Calculated properties

formula	space group	method	result
monoclinic Y2O2(SO4) (yttrium oxysulphate)	C2/c, no. 15	HSE06 hybrid DFT	computed minimum direct energy gap 7.05 eV
monoclinic IrTeI	C2/m, no. 12	HSE06 hybrid DFT	computed minimum direct energy gap 1.48 eV; computed E_gap with SO coupling 1.27 eV